First-principles data

r2SCAN+rVV10 run on Sn monomer at a close-packed step on Cu(100) (remark: this method missed its lab check on metal adatoms) finished: adsorption energy of the adatom attached to the step from the lower terrace, free-atom reference (negative = bound) = -4.424 eV